Calculated properties

formula; case; functional; remark; result
gas-phase ligand exchange Ir(cod)Cp + AlCl3 → Ir(cod)Cl + AlCpCl2; cod: 1,5-cyclooctadiene; PBE0-D3(BJ) on a saddle from the learned potential OrbMol-v2; "not checked against measurements; DFT didn't confirm this saddle"; TS electronic energy relative to the isolated reactants (singlet surface, step 1 of 2) -1.1 kJ mol⁻¹
protolytic elimination of HCl from Pt(OH)Cl(CO)2 + H2O to form Pt(OH)2(CO)2 in the gas phase; -; PBE0-D3(BJ) on a saddle from the learned potential OrbMol-v2; "not checked against measurements; DFT didn't confirm this saddle"; "TS electronic energy relative to the isolated reactants (singlet surface, step 1 of 2) 59.3 kJ mol⁻¹; TS electronic energy relative to the isolated reactants (singlet surface, step 2 of 2) 51.6 kJ mol⁻¹"
gas-phase formation of V(C2H5)Cl3 and Zn(C2H5)Cl from VCl4 and Zn(C2H5)2 via ligand exchange; -; ωB97M-V on a saddle from the learned potential OrbMol-v2; "not checked against measurements; DFT didn't confirm this saddle"; relative electronic energy of the doublet TS (separated reactants = 0) -8.6 kJ mol⁻¹
gas-phase oxidative addition TaHCp2 + GeH4 → TaH2(GeH3)Cp2; -; PW6B95-D3(BJ) on a saddle from the learned potential OrbMol-v2; "not checked against measurements; DFT didn't confirm this saddle; strong spin-orbit coupling is left out"; triplet TS2 electronic energy versus separated reactants, 2-step path 127.1 kJ mol⁻¹
reaction of Co(tmeda)Cl2 with Cl in the gas phase to form Co(CH3N(CH3)CH2CHN(CH3)CH3)Cl2 + HCl; tmeda: tetramethylethylenediamine; PBE0-D3(BJ) on a saddle from the learned potential OrbMol-v2; "not checked against measurements; DFT didn't confirm this saddle"; triplet transition-state electronic energy versus separated reactants -20.9 kJ mol⁻¹
oxidative addition reaction [Cu(acac)] + SiH4 → [CuH(SiH3)(acac)] in the gas phase; acac: acetylacetonate; PW6B95-D3(BJ) on a saddle from the learned potential OrbMol-v2; "not checked against measurements; DFT didn't confirm this saddle"; "triplet TS1 electronic energy versus separated reactants, 2-step path 209.2 kJ mol⁻¹; triplet TS2 electronic energy versus separated reactants, 2-step path 260.7 kJ mol⁻¹"
gas-phase formation of MoO2(C2H5)2 and Zn(C2H5)Cl from MoO2(C2H5)Cl and Zn(C2H5)2 via ligand exchange; -; r2SCAN-D4 on a saddle from the learned potential OrbMol-v2; "not checked against measurements; DFT didn't confirm this saddle"; saddle-point electronic energy on the singlet PES relative to the reactant asymptote -21.5 kJ mol⁻¹